compound	space group	system	functional	remark	result
cubic InLiCs2Cl6	Fm-3m	on the lattice of Cs2LiFeCl6	GGA-PBEsol	doubtful	hole effective mass (harmonic mean over directions) 1.190 mₑ
monoclinic Cu2SO3	P21/c	-1.6% biaxial strain in the (010) plane	r²SCAN	doubtful	hole effective mass (harmonic mean over directions) 5.242 mₑ
Cd2HfTiO6	R3	-	r²SCAN	doubtful	hole effective mass (harmonic mean over directions) 1.423 mₑ
monoclinic ordered WS1.5Se0.5	Cm	+2.4% biaxial strain in the (100) plane	rev-vdW-DF2	-	hole effective mass (harmonic mean over directions) 0.642 mₑ; strain energy per atom 16.89 meV per atom; avg. in-plane stress (+ = tension) 5.960 GPa
monoclinic Be2ZnS3	Cc	-	SCAN	-	hole effective mass (harmonic mean over directions) 0.483 mₑ; median optical transition energy 7.531 eV
cubic Ta3Ba4NaO12	Im-3m	-	r²SCAN	doubtful	hole effective mass (harmonic mean over directions) 3.417 mₑ
monoclinic Zr3Hf3Y4O18	Cm	-	r²SCAN	-	hole effective mass (harmonic mean over directions) 1.343 mₑ
Mg2CdZnS4	P3m1	+1.2% biaxial strain in the (0001) plane	r²SCAN	-	hole effective mass (harmonic mean over directions) 0.705 mₑ; strain energy per atom 2.127 meV per atom; avg. in-plane stress (+ = tension) 1.319 GPa
tetragonal HgZnCuBTe4	I-4	-	GGA-PBEsol	-	hole effective mass (harmonic mean over directions) 0.125 mₑ
tetragonal ordered In0.8Ga0.2P	I-4	-	vdW-DF-C09	-	hole effective mass (harmonic mean over directions) 0.129 mₑ
monoclinic GeH3BCl5NSi	P21/m	at 1 GPa	rVV10	-	hole effective mass (harmonic mean over directions) 2.137 mₑ
SnMgO2	P21/m	-	r²SCAN	-	hole effective mass (harmonic mean over directions) 1.310 mₑ
monoclinic Sc4Y3GdO12	Pm	-	GGA-PBEsol	-	hole effective mass (harmonic mean over directions) 0.976 mₑ; largest local magnetic moment (spin contribution) 6.847 μB
Mg4WTe3O16	C2	-2% biaxial strain in the (001) plane	r²SCAN	doubtful	hole effective mass (harmonic mean over directions) 5.771 mₑ
tetragonal SiO2	P42/mnm	on the lattice of GeO2	GGA-PBEsol	-	hole effective mass (harmonic mean over directions) 1.357 mₑ
tetragonal N	P42/mnm	at 4 GPa	MVS	-	hole effective mass (harmonic mean over directions) 3.097 mₑ
triclinic C16H8F6O6S2	P-1	at 0.5 GPa	r²SCAN+rVV10	doubtful	hole effective mass (harmonic mean over directions) 3.119 mₑ
monoclinic Rb2TeBr2Cl2I2	C2/m	-1.5% uniaxial strain along [010]	GLLB-SC	-	hole effective mass (harmonic mean over directions) 1.426 mₑ
FeBiTe	P21/c	-	TASK	-	hole effective mass (harmonic mean over directions) 0.743 mₑ
Cd3MgZn2Se5Te	Cm	+0.75% shear strain between [100] and [010]	GGA-PBEsol	-	hole effective mass (harmonic mean over directions) 0.216 mₑ; strain energy per atom 0.065 meV per atom; shearing stress 0.102 GPa
Rb2I3BrF2	Cmcm	Amm2 order with 50% unlike pairs	r²SCAN	-	hole effective mass (harmonic mean over directions) 1.273 mₑ; E − E(I4mm ordering) -3.244 meV per atom
C2N4O4S3	C2/c	-2% biaxial strain in the (001) plane	r²SCAN+D3(BJ)	-	hole effective mass (harmonic mean over directions) 3.226 mₑ; strain energy per atom 1.045 meV per atom; avg. in-plane stress (+ = tension) -0.605 GPa
cubic CaF2	Fm-3m	-1% uniaxial strain along [111]	mBJ	-	hole effective mass (harmonic mean over directions) 2.708 mₑ
trigonal ZrHf4SSe9	P3m1	-	r²SCAN+D3(BJ)-ATM	-	hole effective mass (harmonic mean over directions) 0.292 mₑ